Computed values

Crystal  Symmetry  Method  Remark  Result
Sr2AuIn6  P-3m1, #164  r2SCAN  -  mean Bader charge (Sr) 1.34 e; mean Bader charge (Au) -1.07 e; mean Bader charge (In) -0.27 e
C16H18CuN4O12  P-1  r²SCAN+rVV10  -  electron mass (at 12° from [110]) 2.4 m_e; electron mass (at 11° from [1−10]) 3.5 m_e; electron mass (at 2° from the normal to the ab plane) 23 m_e
SmYNCl3  C2/m, #12  HSE06  4f levels left out  calculated band gap 3.07 eV
Sn5BiSb4  I4/mmm, #139  r²SCAN+rVV10  -  bulk modulus 59 GPa
CuNiCrO4  Imma, #74  r²SCAN+U  -  elastic constant (C11) 324 GPa; elastic constant (C12) 132 GPa; elastic constant (C13) 148 GPa; elastic constant (C22) 303 GPa; elastic constant (C23) 164 GPa; elastic constant (C33) 216 GPa
C14H9Cl2N3O3S  P-1  r²SCAN+rVV10  -  electron density of states mass 10 m_e; effective density of conduction states at 300 K 8.4e+20 per cm³; distance to the next conduction band 0.00 eV; hole mass 46 m_e; hole density of states mass 14 m_e; effective density of valence states at 300 K 1.3e+21 per cm³
Sc2HfCo3  P4/mmm, #123  r2SCAN  -  permittivity at 633 nm (ε1) 9.1; permittivity at 633 nm (ε2) 14
CeCr2Al20  Fd-3m, #227  r2SCAN  -  formation energy -0.17 eV per atom
La3Ga2Ge4  C2/m  r2SCAN  -  field gradient Vzz (Ga) -3.53 ×10²¹ V/m²; field gradient's asymmetry (Ga) 0.13; quadrupole coupling size (Ga) 14.6 MHz; highest NQR line (Ga) 7.31 MHz
MgRuB2  Pnma  r2SCAN  -  nearest neighbours (B–B) 1.74 Å; nearest neighbours (Ru–B) 2.12 Å; nearest neighbours (Mg–B) 2.45 Å
Zr2Ir12Si7  P-3, #147  r2SCAN  -  mean Bader basin volume (Zr) 13.4 Å³; mean Bader basin volume (Ir) 18.9 Å³; mean Bader basin volume (Si) 7.7 Å³
ScTiPt2  Pmma, #51  r2SCAN  -  states at the Fermi level 0.58 per eV per atom